formula	system	functional	remark	result
C_O-F complex near the a-SiO₂/a-InGaZnO₄ interface	d_int = 5.4 Å (in a-InGaZnO₄, from interface #1)	HISS	one site in one model; one charge is only metastable; includes a wider rearrangement of the stack; an unsure charge correction; the same calculation in HSE06 missed its lab check	(+5/+4) charge transition level above the VBM of amorphous InGaZnO₄ 5.56 eV
defect complex of an oxygen vacancy and an added nitrogen atom near the a-Al₂O₃/a-InGaZnO₄ heterointerface	d_int = 2.0 Å (in a-Al₂O₃, from interface #1)	HISS	one site in one model; the defect moves or rebonds away from this site; includes a wider rearrangement of the stack; an unsure charge correction; the same calculation in HSE06 missed its lab check	(+5/+4) charge transition level above the VBM of amorphous InGaZnO₄ 2.01 eV; (+4/-1) charge transition level above the VBM of amorphous InGaZnO₄ 2.44 eV